DFT results

Q: What does r2SCAN give for an In atom (bonded to 5 O; 2.67 Å from the defect) at an O vacancy holding two H (charge +2; as one H on metal and a hydroxyl; the missing O was bonded to 2 In and 1 Ga; nearest metals Ga at 1.8 Å, In at 2.4 Å, Zn at 2.9 Å, In at 3.0 Å and In at 3.7 Å) in melt-quenched amorphous InGaZnO4 (quench rate 270 K/ps) (remark: such values missed their lab check, which had only other elements; a learned potential made the glass; the sign means little, as η is near 1)?
A: The nuclear quadrupole interaction constant C_Q(¹¹⁵In) is 162 MHz and the ηQ is 0.96.